Simulation summary

Compound & System & Functional & Remark & Formation energy of a hydroxyl with two nearby trapped electrons at the most stable site in charge state -1 [eV] \\
\hline
a-SnO$_{2}$ with interstitial H & structure 1, 156 atoms per cell, E$_{F}$ = E$_{C}$, μ = ½E(H$_{2}$) & HSE06 (relaxed in HSE06) & a learned potential made the glass; not checked against measurements; includes a lasting rearrangement of the glass & -0.73 \\